Crystal  Symmetry  System  Functional  Remark  Result
a-InGaZnO<sub>4</sub> (cooled at 3 K/ps) with interstitial O  -  at a site where it rests at charge 0 as a peroxide ion, with O bonded to Ga at 2.06 Å, In at 2.37 Å, In at 2.44 Å, and O bonded to Ga at 1.86 Å, In at 2.44 Å, Fermi level at the conduction band minimum, against ½O2  HISS  a learned potential made the glass; not checked against measurements, and a related check on crystals missed; one site in one model; includes a lasting rearrangement of the glass  E<sub>f</sub> (q = 0) 0.67 eV
beta-Si<sub>3</sub>N<sub>4</sub>  P6<sub>3</sub>/m  substitutional Sn impurity at the Si site, BTE-RTA at 300 K, neutral defect density of 1e20 cm^-3  PBEsol (partly with r2SCAN force constants) + T-matrix and Boltzmann transport  the same calculation in r2SCAN missed its lab check; may not be converged in the phonon mesh; this method makes the pure crystal's conductivity far too high  phonon frequency f_50 at 50% of the accumulated κ<sub>ph</sub> 3.6 THz; cutoff phonon mean free path for 50% accumulation of κ<sub>lat</sub> 53 nm
neutral Ne atom interacting with a neutral Cs atom in vacuum  -  lowest electronic state found, head-on collision, vs. center-of-mass energy  scalar-relativistic CCSD(T)  not checked against measurements; the basis may hold a barely bound electron too tightly  minimum internuclear distance at a collision energy of 3000 eV 0.3393 Å
the gas-phase dissociative ionization e⁻ + Nb(NtBu)Cl2 → NbCl2⁺ + NtBu + 2 e⁻  -  -  B2GP-PLYP-D3(BJ)//ωB97X-D3(BJ)  not checked against measurements  0 K thermochemical threshold energy 13.77 eV
fcc Cu Σ5 (310)[001] symmetric tilt grain boundary with Ni segregant  -  solute in place of Cu, solute density per area 2.47 nm⁻²  PBEsol + Landauer transport  the same calculation in r2SCAN missed its lab check on pure metals' clean boundaries; the solute hardly binds there; the solute's site lies off the boundary plane  excess specific resistance relative to the clean boundary 0.040 fΩ m²; areal resistance 0.192 fΩ m²; average reflection probability R 18.0 %; Landauer conductance per unit area 0.9403 ×10¹⁵ S/m²
AlSb  F-43m  Zr substituting for Al at an intrinsic stacking fault (ISF) on (111), in the q = +1 charge state  r2SCAN (VASP)  not checked against measurements; uncertain by about 0.005 eV from the potential step across the fault  dopant segregation energy at the site closest to the fault plane, taken from the side of the polar fault with the lower dopant energy, negative values meaning segregation is favored -0.100 eV
dipolar dissociation (DD) channel e⁻ + TiOI → I⁻ + [TiO]⁺ + e⁻ (gas phase)  -  -  B2GP-PLYP-D3(BJ)//ωB97X-D3(BJ)  not checked against measurements  0 K thermochemical threshold energy 7.22 eV
loss of one H atom from adsorbed CH<sub>2</sub> to the surface, forming CH* and H*, on Si-terminated CoSi<sub>2</sub>(111)  -  -  optB88-vdW//rev-vdW-DF2  the same calculation in rev-vdW-DF2 missed its lab check  E<sub>TS</sub> − E<sub>IS</sub>, with the adsorbed reactant as initial state 1.67 eV
clean Si(100)-p(2×2) with buckled dimers  -  C atom (bonded to 2 H, C and S) of intact adsorbed BuSH, 0.85 nm⁻² coverage  HSE06 ΔSCF on r2SCAN+rVV10 geometries  not checked against measurements; less sure, as electrons probably drifted into a level that the hole pulls down  core-level C 1s binding-energy shift (relative to C bonded to 2 H, C and S in gaseous BuSH) -0.65 eV
Ru(0001), with a quarter layer of O in hcp hollows (2×2)  -  C atom (bonded to 2 H, C and I) of intact adsorbed EtI, coverage 0.99 per nm²  r2SCAN ΔSCF on r2SCAN+rVV10 geometries  not checked against measurements  core-level C 1s binding-energy shift (relative to C bonded to 2 H, C and I in gaseous EtI, after adding the adsorbate-free surface's work function) -1.93 eV; initial-state part of the C 1s shift (relative to C bonded to 2 H, C and I in gaseous EtI, after adding the adsorbate-free surface's work function) 0.95 eV; final-state (screening) part of the C 1s shift (relative to C bonded to 2 H, C and I in gaseous EtI, after adding the adsorbate-free surface's work function) -2.88 eV
chlorinated (0001) surface of α-Al<sub>2</sub>O<sub>3</sub> bearing 5.1 terminal chlorine atoms and 5.1 bridging OH groups per square nanometer  -  etch step *AlCl + *O + HF(g) + HF(g) → *AlCl-F + *O-H + HF(g) (HF splitting its H-F bond over AlCl and O, with a second HF as the proton's relay), 1.37 nm² slab model  RPBE//r2SCAN+rVV10  not checked against measurements; a higher saddle may lie on the way; the saddle covers only a later part of the step; the saddle covers only part of the step  backward activation energy E<sub>a</sub>,b (adsorbed products as reference) 0.45 eV
the gas-phase ion-pair formation e⁻ + SiMe2(OMe)2 → SiMe(OMe)2⁺ + CH3⁻ + e⁻  -  -  r2SCAN-D4//ωB97X-D3(BJ)  not checked against measurements  0 K thermochemical threshold energy 9.93 eV